DFT results

When α-PbO2-type TiO2 with 1 S substituted for O per 16 formula units (stress-free) is calculated with GGA-PBEsol (remark: the same calculation in r2SCAN+rVV10 missed its lab check; the rutile cell can't hold a distortion that may lower it; these methods wrongly put other TiO2 phases below rutile; the α-PbO2-type cell's phonons weren't tested), the ΔE_tot w.r.t. the rutile-type phase is -9.7 meV per formula unit.
When the α-PbO2 phase of TiO2 with 1 Lu substituting for Ti and 1 F for O per 16-formula-unit cell (lowest arrangement found, stress-free) is calculated with HSE06 on r2SCAN+rVV10 geometries (remark: the same calculation in r2SCAN+rVV10 missed its lab check; the rutile cell can't hold a distortion that may lower it; these methods wrongly put other TiO2 phases below rutile; the α-PbO2-type cell's phonons weren't tested), the ΔE_tot w.r.t. the rutile-type phase is -11.1 meV per formula unit.